Simulation summary

rhombohedral graphite (C), two-dimensional structure, 3 monolayers by DFT-LDA (remark: doubtful: the reference from which the result counts may be unsound) → cleaving energy 0.13 J m⁻²
rhombohedral WSTe [No. 160], two-dimensional structure, 3 monolayers by PET-MAD-S 1.6+D3(BJ) (machine-learned potential) → cleaving energy 0.51 J m⁻²